- Mo2 O8 Si1 (#5): vdW-DF3-opt2 net magnetization 0.0 μB/atom
- Ge1 Mg4 (#129): vdW-DF-cx net magnetization 0.0 μB/atom
- Sc5GaS4 (I4/m): r²SCAN net magnetization 0.0 μB/atom
- Lu3 O7 Ta1 (#20): r²SCAN net magnetization 0.0 μB/atom
- Al1 H5 Sr1 (#19): r²SCAN+rVV10 net magnetization 0.0 μB/atom
- Ag1 Al4 Ga1 (#63): optB86b-vdW net magnetization 0.0 μB/atom
- Ni1 O6 Ta2 (#60): r²SCANh net magnetization 0.0 μB/atom
- Lu3ZrN4 (Pm-3m): r²SCAN net magnetization 0.0 μB/atom
- GdNi2O5 (Pbam): r²SCAN+U (remark: the magnetic order is undecided) net magnetization 0.0 μB/atom
- F4 O5 Ta3 (#12): r²SCAN net magnetization 0.0 μB/atom
- Ta2Nb4PtAl (Pmmm): r²SCAN net magnetization 0.0 μB/atom
- Nb1 Se8 Sr1 Ti1 Tl5 (#4): r²SCAN+rVV10 net magnetization 0.0 μB/atom
- O11 Sn4 W1 (#14): r²SCAN net magnetization 0.0 μB/atom
- MgGa4Al7Nb3O24 (Cm): r²SCAN net magnetization 0.0 μB/atom
- As3 I5 In2 Zn4 (#38): r²SCAN+rVV10 net magnetization 0.0 μB/atom
- Ti10O13N3 (Cmcm): r²SCAN (remark: the magnetic order is undecided) net magnetization 0.0 μB/atom
- B1 Ca1 Pd6 Y1 (#216): r²SCAN net magnetization 0.0 μB/atom
- In2 O6 Te1 (#136): r²SCAN net magnetization 0.0 μB/atom
- O6 Pd1 Ta2 (#71): r²SCAN+rVV10 net magnetization 0.0 μB/atom
- Au2O3 (Fdd2): r²SCANh net magnetization 0.0 μB/atom
- Al1 As2 Cd1 Cs1 (#62): HSE06+D3 net magnetization 0.0 μB/atom
- Y2Ti3O9 (P212121): r²SCAN net magnetization 0.0 μB/atom
- Al1 Be4 Pt1 (#166): r²SCAN net magnetization 0.0 μB/atom
- LuSc2Pt3 (Cmmm): r²SCAN net magnetization 0.0 μB/atom